Calculated properties

Compound & Symmetry & Functional & Result \\
\hline
Ti2GaSi & Amm2, orthorhombic & r2SCAN & unscreened plasma frequency 3.36 eV; rms Fermi velocity ⟨v_F²⟩^(1/2) 3.64 ×10⁵ m/s; product of resistivity and mean free path 16.2 ×10⁻¹⁶ Ω m²; min. plasma freq. 2.76 eV; largest principal value of ω_p 4.24 eV; resistivity × MFP along the best axis 10.2 ×10⁻¹⁶ Ω m² \\
V4MnRu & P4/mmm, tetragonal & r2SCAN & unscreened plasma frequency 3.64 eV; rms Fermi velocity ⟨v_F²⟩^(1/2) 3.81 ×10⁵ m/s; product of resistivity and mean free path 17.0 ×10⁻¹⁶ Ω m²; min. plasma freq. 2.40 eV; largest principal value of ω_p 4.12 eV; resistivity × MFP along the best axis 13.0 ×10⁻¹⁶ Ω m² \\
AgIn2Sn & P-3m1, trigonal & r2SCAN & unscreened plasma frequency 7.43 eV; rms Fermi velocity ⟨v_F²⟩^(1/2) 11.3 ×10⁵ m/s; product of resistivity and mean free path 10.6 ×10⁻¹⁶ Ω m²; min. plasma freq. 7.17 eV; largest principal value of ω_p 7.94 eV; resistivity × MFP along the best axis 9.28 ×10⁻¹⁶ Ω m² \\
W3Al2Si4 & C2 & r2SCAN & unscreened plasma frequency 2.80 eV; rms Fermi velocity ⟨v_F²⟩^(1/2) 3.29 ×10⁵ m/s; product of resistivity and mean free path 24.2 ×10⁻¹⁶ Ω m²; min. plasma freq. 2.08 eV; largest principal value of ω_p 3.68 eV; resistivity × MFP along the best axis 16.3 ×10⁻¹⁶ Ω m² \\
Pd2Ag3Au2 & C2/m, monoclinic & r2SCAN & unscreened plasma frequency 5.93 eV; rms Fermi velocity ⟨v_F²⟩^(1/2) 8.62 ×10⁵ m/s; product of resistivity and mean free path 13.0 ×10⁻¹⁶ Ω m²; min. plasma freq. 5.18 eV; largest principal value of ω_p 6.77 eV; resistivity × MFP along the best axis 10.9 ×10⁻¹⁶ Ω m² \\
Nb3W3Mo2 & Immm, orthorhombic & r2SCAN & unscreened plasma frequency 7.06 eV; rms Fermi velocity ⟨v_F²⟩^(1/2) 8.18 ×10⁵ m/s; product of resistivity and mean free path 8.68 ×10⁻¹⁶ Ω m²; min. plasma freq. 6.25 eV; largest principal value of ω_p 7.47 eV; resistivity × MFP along the best axis 7.95 ×10⁻¹⁶ Ω m² \\
MgAu2Al & Fm-3m & r2SCAN & unscreened plasma frequency 8.70 eV; rms Fermi velocity ⟨v_F²⟩^(1/2) 13.9 ×10⁵ m/s; product of resistivity and mean free path 9.10 ×10⁻¹⁶ Ω m² \\
CaRh4As3 & P4/mmm, tetragonal & r2SCAN & unscreened plasma frequency 3.07 eV; rms Fermi velocity ⟨v_F²⟩^(1/2) 3.82 ×10⁵ m/s; product of resistivity and mean free path 22.7 ×10⁻¹⁶ Ω m²; min. plasma freq. 2.84 eV; largest principal value of ω_p 3.18 eV; resistivity × MFP along the best axis 20.7 ×10⁻¹⁶ Ω m² \\
Pd4Pt3Au2 & C2/m, monoclinic & r2SCAN & unscreened plasma frequency 5.18 eV; rms Fermi velocity ⟨v_F²⟩^(1/2) 3.63 ×10⁵ m/s; product of resistivity and mean free path 8.13 ×10⁻¹⁶ Ω m²; min. plasma freq. 4.27 eV; largest principal value of ω_p 6.07 eV; resistivity × MFP along the best axis 5.74 ×10⁻¹⁶ Ω m² \\
Zr2GaN & R3m, rhombohedral & r2SCAN & unscreened plasma frequency 3.93 eV; rms Fermi velocity ⟨v_F²⟩^(1/2) 5.12 ×10⁵ m/s; product of resistivity and mean free path 16.8 ×10⁻¹⁶ Ω m²; min. plasma freq. 2.95 eV; largest principal value of ω_p 4.34 eV; resistivity × MFP along the best axis 14.4 ×10⁻¹⁶ Ω m² \\
Ti3Ta2Mo3 & Immm, orthorhombic & r2SCAN & unscreened plasma frequency 5.46 eV; rms Fermi velocity ⟨v_F²⟩^(1/2) 3.91 ×10⁵ m/s; product of resistivity and mean free path 6.84 ×10⁻¹⁶ Ω m²; min. plasma freq. 5.05 eV; largest principal value of ω_p 6.17 eV; resistivity × MFP along the best axis 5.23 ×10⁻¹⁶ Ω m² \\
Th2OsPt3Si4 & P-4m2 & r2SCAN & unscreened plasma frequency 3.47 eV; rms Fermi velocity ⟨v_F²⟩^(1/2) 5.29 ×10⁵ m/s; product of resistivity and mean free path 22.4 ×10⁻¹⁶ Ω m²; min. plasma freq. 2.31 eV; largest principal value of ω_p 3.93 eV; resistivity × MFP along the best axis 17.8 ×10⁻¹⁶ Ω m² \\
Lu2Ta2O7 & Fd-3m, cubic & r2SCAN & unscreened plasma frequency 1.17 eV; rms Fermi velocity ⟨v_F²⟩^(1/2) 2.66 ×10⁵ m/s; product of resistivity and mean free path 99.2 ×10⁻¹⁶ Ω m² \\
Ta3NbMn2 & P4/mmm & r2SCAN & unscreened plasma frequency 5.08 eV; rms Fermi velocity ⟨v_F²⟩^(1/2) 5.81 ×10⁵ m/s; product of resistivity and mean free path 11.5 ×10⁻¹⁶ Ω m²; min. plasma freq. 3.52 eV; largest principal value of ω_p 5.71 eV; resistivity × MFP along the best axis 9.13 ×10⁻¹⁶ Ω m² \\
SrIr4Zn8 & I4/mmm, tetragonal & r2SCAN & unscreened plasma frequency 5.26 eV; rms Fermi velocity ⟨v_F²⟩^(1/2) 7.21 ×10⁵ m/s; product of resistivity and mean free path 13.5 ×10⁻¹⁶ Ω m²; min. plasma freq. 4.33 eV; largest principal value of ω_p 5.67 eV; resistivity × MFP along the best axis 12.0 ×10⁻¹⁶ Ω m² \\
Hf3Pd2Si4 & C2/m, monoclinic & r2SCAN & unscreened plasma frequency 2.95 eV; rms Fermi velocity ⟨v_F²⟩^(1/2) 3.94 ×10⁵ m/s; product of resistivity and mean free path 24.2 ×10⁻¹⁶ Ω m²; min. plasma freq. 2.70 eV; largest principal value of ω_p 3.36 eV; resistivity × MFP along the best axis 19.8 ×10⁻¹⁶ Ω m² \\